Computed values

formula, symmetry, theory, result
tetragonal CaCuN, P4₂/mmc, DFT-r2SCAN, density 4.30 g/cm³; energy above the convex hull of competing phases -62 meV/atom; cohesion energy 4.25 eV/atom
hexagonal MnFe₂As₃, P6₃/mcm, DFT-r2SCAN, density 6.98 g/cm³; energy above the convex hull of competing phases 61 meV/atom; cohesion energy 3.69 eV/atom; DOS at the Fermi level 0.50 per eV per atom
orthorhombic Cs₂HfTe₃, Cmcm, DFT-PBE, density 5.24 g/cm³; energy above the convex hull of competing phases 17 meV/atom; cohesion energy 3.43 eV/atom; DOS at the Fermi level 0.09 per eV per atom
KRhO2, R-3m, r2SCAN+rVV10, density 5.82 g/cm³; cohesion energy 4.43 eV/atom